Simulation summary

low-density amorphous InGaZnO4 (5.24 g/cm³), In atom (bonded to 5 O; 3.80 Å from the defect) at interstitial H (charge -1; as H on metal; nearest metals In at 1.8 Å, In at 1.9 Å, Zn at 2.8 Å, Zn at 3.0 Å and Zn at 3.3 Å) by r2SCAN (remark: not checked against measurements; a learned potential made the glass; usually not the lowest form at this charge; includes a lasting rearrangement of the glass; without the cell's charged background, about 0.2 eV higher per unit of positive charge; with the core hole its sign may differ) => initial-state In 1s core-level binding energy shift relative to the In average in the defect-free film -0.72 eV, initial-state ΔBE(In 1s) vs. the same atom without the defect -0.15 eV